Simulation summary

r2SCAN+rVV10 predicts that Ga₂AlSb₃ [Pmm2, No. 25] (remark: doubtful: it includes the strain energy of another functional's geometry) has a formation enthalpy of -0.21 eV/atom.